{"compound": "PbGeSi2O8", "space_group": "C2", "method": "DFT (PBEsol)", "crystallographic density Dx [g cm⁻³]": 4.233, "average distance from each atom to its closest neighbor [Å]": 1.681, "unit-cell edge length a [Å]": 6.988, "unit-cell edge length b [Å]": 7.012, "c [Å]": 7.429, "lattice parameter β (conventional cell) [degrees]": 90.34}
{"compound": "AlInO3", "space_group": "R-3", "method": "MACE-MPA-0+D3(BJ) (machine-learned potential)", "E_f [eV/atom]": -2.5}
{"compound": "Ba3CrMn2O9", "space_group": "R3m", "method": "r2SCAN meta-GGA", "largest atomic spin magnetic moment [μB]": 2.830}
{"compound": "MoTiW2Se8", "space_group": "Pmm2", "system": "at 0.5 GPa", "method": "rev-vdW-DF2", "cell volume per atom [Å³/atom]": 21}
{"compound": "NiMn5O8", "space_group": "R-3m", "method": "DFT (PBEsol)", "remark": "not the ground state; doubtful: the cells may be in different spin or electronic states, so their differences needn't come from the stated change", "E_f [eV/atom]": -1.6}
{"compound": "pre-perovskite PbTiO3", "space_group": "I4/m", "system": "-1.5% biaxial strain in the (110) plane", "method": "r2SCAN meta-GGA", "directionally averaged hole effective mass (harmonic mean) [m_e]": 1.250}
{"compound": "ZrHfN", "space_group": "Pm", "method": "r2SCAN meta-GGA", "D(E) averaged from about 0.4 eV below to about 0.4 eV above EF [states/eV per atom]": 0.413}
{"compound": "Ga2AsBr", "space_group": "R3m", "system": "+1% biaxial strain in the (0001) plane", "method": "DFT-LDA", "cell volume per atom [Å³/atom]": 26}
{"compound": "beta-silicon nitride", "system": "+2% biaxial strain in the (10-10) plane", "method": "DFT (PBE)", "directionally averaged hole effective mass (harmonic mean) [m_e]": 1.015, "mean in-plane normal stress in the tension-positive convention [GPa]": 8.828}
{"compound": "BaSrGe6", "space_group": "Fm-3m", "method": "r2SCAN meta-GGA", "crystallographic density Dx [g cm⁻³]": 5.841, "average distance from each atom to its closest neighbor [Å]": 3.214, "unit-cell edge length a [Å]": 9.091, "average distance from the Ge site to its 12 nearest neighbors [Å]": 3.214}
{"compound": "cesium scandium molybdate (CsScMo2O8)", "space_group": "P-3m1", "system": "-0.5% uniaxial strain along [1-100]", "method": "DFT (PBE)", "remark": "doubtful", "directionally averaged hole effective mass (harmonic mean) [m_e]": 3.345}
{"compound": "LaPd2As2", "space_group": "I4/mmm", "method": "WC", "D(E) averaged from about 0.2 eV below to about 0.2 eV above EF [states/eV per atom]": 0.343}
{"compound": "ordered Sc0.8Al0.2N", "space_group": "C2/m", "method": "DFT (PBEsol)", "cell volume per atom [Å³/atom]": 11}
{"compound": "ordered Ge0.75Si0.25", "space_group": "R3m", "system": "+2.4% shear strain between [0001] and [11-20]", "method": "GFN1-xTB (tight binding)", "remark": "without LO-TO splitting", "maximum zone-center phonon frequency (no LO-TO splitting) [cm^-1]": 325}
{"compound": "molybdenum mononitride (MoN)", "space_group": "P63/mmc", "system": "-2% biaxial strain in the (0001) plane", "method": "LDA (VWN)", "D(E) averaged from about 0.2 eV below to about 0.2 eV above EF [states/eV per atom]": 0.384}
{"compound": "TiLa2SnO6", "space_group": "R-3", "method": "DFT (PBE)", "E_f [eV/atom]": -2.8}